VMn2Ga (space group Fm-3m), (110) surface, 8.1 Å film; GGA-PBEsol (remark: doubtful); total magnetic moment per atom: 0.72 μB per atom
MnPt5 (space group No. 12); LDA (VWN) (remark: not the ground state); total magnetic moment per atom: 0.69 μB per atom
(110)-oriented Co3Zn surface (space group No. 123), film 5.3 angstroms in thickness; HSE (remark: doubtful: the cells may be in different spin or electronic states, so their differences needn't come from the stated change); total magnetic moment per atom: 1.33 μB per atom
Ni4Ag5 (space group No. 139); HSE; total magnetic moment per atom: 0.32 μB per atom